SiCl3I adsorbed on Si-terminated Mo5Si3(110); r2SCAN+rVV10//rev-vdW-DF2 (remark: the same calculation in rev-vdW-DF2 missed its lab check on binding energies); adsorption free energy in the harmonic approximation at 200 °C and 10 Pa: 0.62 eV; adsorption free energy in the harmonic approximation at 300 °C and 10 Pa: 0.87 eV; adsorption free energy in the harmonic approximation at 400 °C and 10 Pa: 1.11 eV
SiH3OCH3 adsorbed on Si-terminated HfSi(210) (axes b < c < a); rev-vdW-DF2 (remark: this method missed its lab check on binding energies); adsorption free energy in the harmonic approximation at 200 °C and 10 Pa: -0.35 eV; adsorption free energy in the harmonic approximation at 300 °C and 10 Pa: -0.08 eV; adsorption free energy in the harmonic approximation at 400 °C and 10 Pa: 0.19 eV
Al(C2H5)2I adsorbed on the Al-terminated (110) surface of γ-TiAl; optB88-vdW//rev-vdW-DF2 (remark: the same calculation in rev-vdW-DF2 missed its lab check on binding energies; some starts fell apart, so it may be short-lived); adsorption free energy in the harmonic approximation at 200 °C and 10 Pa: -0.07 eV; adsorption free energy in the harmonic approximation at 300 °C and 10 Pa: 0.21 eV
CH3N(CH3)CH2C(CH3)O adsorbed on Al-terminated Ni2Al3(10-11); r2SCAN+rVV10//rev-vdW-DF2 (remark: the same calculation in rev-vdW-DF2 missed its lab check on binding energies); adsorption free energy in the harmonic approximation at 200 °C and 10 Pa: -1.72 eV; adsorption free energy in the harmonic approximation at 300 °C and 10 Pa: -1.39 eV; adsorption free energy in the harmonic approximation at 400 °C and 10 Pa: -1.06 eV
HN(CH3)2 adsorbed on Sc/Si-terminated ScSi(010) (axes c < a < b); RPBE//rev-vdW-DF2 (remark: the same calculation in rev-vdW-DF2 missed its lab check on binding energies); adsorption free energy in the harmonic approximation at 200 °C and 10 Pa: 0.71 eV; adsorption free energy in the harmonic approximation at 300 °C and 10 Pa: 0.95 eV; adsorption free energy in the harmonic approximation at 400 °C and 10 Pa: 1.19 eV
Si(CH3)3(N(C(CH3)(NCH3))(CH3)) on Ni(111); optB88-vdW//rev-vdW-DF2 (remark: the same calculation in rev-vdW-DF2 missed its lab check on binding energies); adsorption free energy in the harmonic approximation at 200 °C and 10 Pa: 0.15 eV; adsorption free energy in the harmonic approximation at 300 °C and 10 Pa: 0.51 eV; adsorption free energy in the harmonic approximation at 400 °C and 10 Pa: 0.86 eV
CH2CCH2 adsorbed on the Hf/N-terminated HfN(100) surface; RPBE//rev-vdW-DF2 (remark: the same calculation in rev-vdW-DF2 missed its lab check on binding energies); adsorption free energy in the harmonic approximation at 200 °C and 10 Pa: 0.02 eV; adsorption free energy in the harmonic approximation at 300 °C and 10 Pa: 0.28 eV; adsorption free energy in the harmonic approximation at 400 °C and 10 Pa: 0.55 eV
Al(CH3)3* on Rh(100); optB88-vdW//rev-vdW-DF2 (remark: the same calculation in rev-vdW-DF2 missed its lab check on binding energies); adsorption free energy in the harmonic approximation at 200 °C and 10 Pa: -0.72 eV; adsorption free energy in the harmonic approximation at 300 °C and 10 Pa: -0.42 eV; adsorption free energy in the harmonic approximation at 400 °C and 10 Pa: -0.12 eV
AlH3(N(CH3)3) adsorbed on Al/Cu-terminated θ-CuAl2(101); rev-vdW-DF2 (remark: this method missed its lab check on binding energies; a bond is so stretched that an adsorbate may be little more than its pieces); adsorption free energy in the harmonic approximation at 200 °C and 10 Pa: 0.13 eV; adsorption free energy in the harmonic approximation at 300 °C and 10 Pa: 0.40 eV; adsorption free energy in the harmonic approximation at 400 °C and 10 Pa: 0.66 eV
CoF2 adsorbed on the Co/Si-terminated CoSi2(110) surface; rev-vdW-DF2 (remark: this method missed its lab check on binding energies; some starts fell apart, so it may be short-lived); adsorption free energy in the harmonic approximation at 200 °C and 10 Pa: -1.37 eV; adsorption free energy in the harmonic approximation at 300 °C and 10 Pa: -1.11 eV; adsorption free energy in the harmonic approximation at 400 °C and 10 Pa: -0.84 eV
ZrF3 adsorbed on silicon-terminated ZrSi2(021) (lattice axes c < a < b); optB88-vdW//rev-vdW-DF2 (remark: the same calculation in rev-vdW-DF2 missed its lab check on binding energies); adsorption free energy in the harmonic approximation at 200 °C and 10 Pa: -1.62 eV; adsorption free energy in the harmonic approximation at 300 °C and 10 Pa: -1.34 eV; adsorption free energy in the harmonic approximation at 400 °C and 10 Pa: -1.06 eV